First-principles data

* Fe segregated at the Σ5 (310)[001] symmetric tilt grain boundary in bcc Mo, one solute atom per 0.78 nm²: DFT (r2SCAN) (remark: this method missed its lab check) impurity segregation energy from substitutional solution in bulk molybdenum, energetically most favourable site (negative if bound) -0.26 eV